formula; space group; system; theory; remark; result; observed
TaNBr; P3m1; -; SevenNet-l3i5 (machine-learned potential); doubtful: it includes the strain energy of another functional's geometry; energy of formation -0.55 eV/atom; -
Ba4Cl4P4SnZr3; -; two-dimensional structure; DFT-PBEsol; doubtful; work function 3.51 eV; -
zinc-blende Si0.5Ge0.5; -; aluminum substituting for silicon (Al(Si)), 1 of 16 replaced; DFT-r2SCAN; -; "theoretical widest gap near the Fermi level 0.707 eV; theoretical gap between filled and empty levels 0.000 eV"; Si0.5Ge0.5 (alloy, amorphous): optical gap = 1.45 eV (film, hydrogenated a-Si,Ge:H, about 50 at.% Ge, glow discharge, Tauc plot)
HgTe; P3221; (10-10) surface, 17.8 Å film; DFT-PBE; -; electron affinity 4.20 eV; HgTe (F-43m): electron affinity = 5.5 eV
In2SeS; Cm; sheet, 1 layer; PBE+D3(BJ); -; cleavage energy 0.30 J/m2; -
vacancy-ordered double perovskite Cl6Cs2Sn; -; (110) surface, slab thickness = 14.6 Å; DFT-PBEsol; -; ionization energy 7.17 eV; -
rock-salt CSi; Fm-3m; (001) surface, slab thickness = 16.2 Å; PBE+D3; -; work function 4.51 eV; CSi (4H, P63mc): work function = 4.5 eV
orthorhombic MoSi6W2; C222; -; DFT-r2SCAN; doubtful: so small a gap may close between the k-points; theoretical band gap 0.02 eV; -
trigonal S3SeTaW; P3m1; phosphorus substituting for sulfur (P(S)) (site 1 of 3), with 16.7% phosphorus; r2SCAN+D3(BJ); -; "lattice constant a 3.289 Å; lattice constant c 12.42 Å; mean distance from the doped site to its 3 nearest neighbours 2.440 Å; change in volume per atom 0.535 %"; -
hexagonal KMgSb; P63mc; (10-10) surface, slab thickness = 8.3 Å; DFT-r2SCAN; -; electron affinity 1.50 eV; -
tetragonal CoFe2Ni; P4/mmm; -; EAM (force field); without LO-TO splitting; top optical phonon 297 cm-1; -
orthorhombic HfPtSi; Pnma; (110) surface, slab thickness = 8.3 Å; DFT-PBE; doubtful: it includes the strain energy of another functional's geometry; surface energy 2.25 J/m2; -